Calculated properties

Q: What does r2SCAN+rVV10 give for orthorhombic BaHf2SnS6 in Pmc2_1, orthorhombic?
A: The bulk elastic modulus is 43 GPa.

Task: estimate the r2SCAN+D4 result for 2Ha-TaSe2.
Answer: bulk elastic modulus 42 GPa
As measured, TaSe2 (phase not stated) has a bulk modulus of 44 GPa.

Task: estimate the r2SCAN meta-GGA result for hexagonal YNi3B2 in P6/mmm, hexagonal.
Answer: bulk elastic modulus 202 GPa

Task: estimate the r2SCAN meta-GGA result for cubic BaPtSb in P2_13, cubic.
Answer: bulk elastic modulus 65 GPa

Q: What does DFT-LDA give for tetragonal TaNiPd2 in I4/mmm, tetragonal?
A: The bulk elastic modulus is 261 GPa.

Q: What does r2SCAN meta-GGA give for tetragonal NaAgBeSiS4 in I-4, tetragonal?
A: The bulk elastic modulus is 59 GPa.

Q: What does r2SCAN meta-GGA give for monoclinic Ga2Si2O7 in P2_1/c, monoclinic?
A: The bulk elastic modulus is 156 GPa.

Task: estimate the r2SCAN+rVV10 result for NbSeS in Pnma.
Answer: bulk elastic modulus 46 GPa

Task: estimate the r2SCAN meta-GGA result for MoBe12 in I4/mmm.
Answer: bulk elastic modulus 144 GPa

Task: estimate the r2SCAN meta-GGA result for hexagonal HfAuGa in P6_3mc, hexagonal.
Answer: bulk elastic modulus 135 GPa

Q: What does r2SCAN meta-GGA give for orthorhombic Mg2CdS3 in Fdd2, orthorhombic?
A: The bulk elastic modulus is 60 GPa.

Task: estimate the r2SCAN+rVV10 result for monoclinic Pb3TiO8 in P2/c, monoclinic.
Answer: bulk elastic modulus 148 GPa